Calculated properties

formula & symmetry & theory & 450 nm reflectance [%] & 550 nm reflectance [%] & 633 nm reflectance [%] & 650 nm reflectance [%] \\
\hline
orthorhombic Mg$_5$Pd$_6$As & Cmmm & r2SCAN & 47 & 56 & 62 & 64 \\
Au & - & r2SCAN & 42 & 47 & 92 & 94 \\
rhombohedral La$_3$RhPt$_8$ & R-3m & r2SCAN & 56 & 59 & 62 & 62 \\
orthorhombic Sr$_3$In$_2$Ga$_3$ & Cmcm & r2SCAN & 59 & 58 & 56 & 55 \\